Computed values

Compound, Space group, System, Method, Remark, Surface energy γ [J/m2]
bridgmanite (MgSiO3), Pnma, "(001) surface, 4.7 Å film", rigid-ion Morse (force field), -, 1.76
tetragonal Al2MnMo3, P4mm, "(1 1 0) surface plane, thickness t = 4.4 Å", PBEsol, doubtful, 2.26
B31 NiSi, -, "(1 0 0) surface plane, thickness t = 10.4 Å", PBE, -, 2.08
orthorhombic HfSr2O4, Pbam, "(0 1 0) surface plane, thickness t = 10.3 Å", PBE, -, 1.08
monoclinic MoW4, C2/m, "(1 1 0) surface plane, thickness t = 8.5 Å", MACE-MPA-0 (machine-learned potential), -, 3.59
orthorhombic Sn8CuAu, C222, "(1 0 0) surface plane, thickness t = 6.7 Å", r²SCAN, doubtful: it includes the strain energy of another functional's geometry, 0.39
Ga3Al2NP4, R3m, "(11-20) surface, 5.6 Å film", PET-OMat-S (machine-learned potential), -, 0.73
tetragonal Zn4Se2TeS, I-42m, "(1 0 0) surface plane, thickness t = 11.4 Å", PET-OMAD-S (machine-learned potential), -, 0.82